DFT results

Formula  System  Method  Remark  Result
non-crystalline In-Zn oxide of metal composition In:Zn = 1:1  O atom (bonded to 1 In and 3 Zn; 2.57 Å from the defect) at an O vacancy with one H 2.3 Å away (charge -1; as H on metal; the missing O was bonded to 1 In and 3 Zn; the metals nearest to the vacant site are In at 1.5 Å, Zn at 1.7 Å, Zn at 1.9 Å, Zn at 2.4 Å and Zn at 3.4 Å)  DFT (r2SCAN)  not checked against measurements; a learned potential made the glass; it may ionize in a larger cell; metals trap two of the electrons, and in HSE06 such forms are almost never as stable as charge +1; without the cell's charged background, about 0.2 eV higher per unit of positive charge; with the core hole its sign may differ  initial-state O 1s binding-energy shift (relative to its element's mean in the defect-free film) -0.07 eV; initial-state O 1s binding-energy shift (relative to the same atom without the defect) 0.32 eV
Si-rich hydrogenated amorphous silicon nitride (a-SiN:H, 13 at.% H, Si52N56H16 supercell)  reaction Si-H + HCl → Si-Cl + H2 of one molecule with one Si-H bond, bond with the minimum transition-state energy among those sampled  r2SCAN+rVV10  barely checked against measurements; the glass is a bond-switching model; probably about 0.2 eV too low, to judge by coupled cluster on molecules; the molecule may have easier ways to react  activation barrier (from the molecule's lowest state beside the bond) 0.55 eV